Simulation summary

Task: estimate the ωB97X-D3(BJ) result for gaseous Hf(SiH3)(NMe2)3⁻ (doublet, anion of: tris(dimethylamido)(silyl)hafnium) (remark: the ion is at best metastable).
Answer: Hf Hirshfeld charge 0.46 e, summed Hirshfeld charge of the atoms in the silyl ligand -0.50 e, lowest Hirshfeld charge on a single dimethylamido ligand -0.34 e, highest sum of Hirshfeld atomic charges within one dimethylamido ligand -0.29 e, Hirshfeld atomic spin population of hafnium 0.65 and silyl Hirshfeld spin population 0.20